Computed values

Crystal	Symmetry	Case	Functional	Remark	Result
Fe4Sb5O13	P-1	-	HSE06	not the ground state	largest spin moment on one atom 4.186 μB
GaAs$_{5}$	Cc	P = 4 GPa	optB88-vdW	-	density of states within about 0.4 eV of the Fermi level 0.310 states/eV per atom